| Compound | Symmetry | Method | Result |
|---|---|---|---|
| Rb2CaFeF6 | I4/mmm, #139 | r²SCAN+U | electron mass m* in the basal (ab) plane 2.2 m_e; electron m* (∥ c) 2.0 m_e |
| Bi4V2O11 | P1, #1 | r²SCAN+rVV10 | conduction-band effective mass at 18° from the a axis 3.5 m_e; m_e* at 17° from the (010) plane normal 7.0 m_e; effective electron mass at 17° to the c direction 7.7 m_e |
| CsAg5Te3 | P42/mnm, #136 | r²SCAN+rVV10 | electron mass m* in the basal (ab) plane 0.23 m_e; electron m* (∥ c) 0.59 m_e |
| orthorhombic AgNbO3 | Pbcm, #57 | r²SCAN | electron m* (∥ c) 0.39 m_e; b-axis electron effective mass 0.86 m_e; electron effective mass along [100] 1.1 m_e |